Within r²SCAN, CdZn2S2Te in #44 (remark: without LO-TO splitting) is found to have a highest Γ-point phonon frequency of 294 cm-1.
Within GGA-PBEsol, the hafnium zirconium niobium nitride HfZr2NbN4 in #47 is found to have a mean atomic volume of 11.4 A^3/atom.
Within GGA-PBEsol, NiPtAu2 in P2/m is found to have a mean atomic volume of 15.0 A^3/atom.
Within PET-OMat-S+D3(BJ) (machine-learned potential), ordered Mg0.4Cd0.6Te in #160 (-1% biaxial strain in the (10-10) plane) is found to have a mean atomic volume of 33.7 A^3/atom.
the Sr-Ni-Al-Ga compound Sr2NiAl2Ga in #187 was studied in r²SCAN, where its enthalpy of formation equals -0.29 eV/atom.
Within rMS-RPBEl, TaAu3 in P-6m2 is found to have a density of electronic states g(E) within roughly 0.2 eV on either side of the Fermi level of 0.441 states/eV per atom and a mean Fermi speed of 6.261 10⁵ m/s.
Within HSE06+BSE, cubic perovskite strontium metasilicate (+1.5% uniaxial strain along [110]) is found to have an index of refraction at 589 nm (excitons included) of 1.997. Measurements on unstrained SrSiO3 (monoclinic) find a refractive index of 1.599 (at 589 nm, smaller of two listed indices).
Within CHGNet 0.3.0 (machine-learned potential), ordered Mg0.5Zn0.5S0.5Se0.5 in #160 (-1.5% biaxial strain in the (10-10) plane) is found to have a mean atomic volume of 23.2 A^3/atom.
Hg3In3As2PSe3 in #8 (+1.5% biaxial strain in the (010) plane) was studied in PET-MAD-S 1.6 (machine-learned potential) (remark: without LO-TO splitting), where its highest Γ-point phonon frequency equals 305 cm-1.
the Pt-Pd-Au compound Pt10PdAu in #12 was studied in GGA-PBEsol, where its enthalpy of formation equals 0.01 eV/atom.
Within rVV10, tin sesquioxide (Sn2O3) in #12 (+2% biaxial strain in the (001) plane, other dimensions held) (remark: without LO-TO splitting) is found to have a highest Γ-point phonon frequency of 602 cm-1.
Within HISS, Sn3Si2Ge in #8 is found to have a theoretical bandgap of 1.05 eV.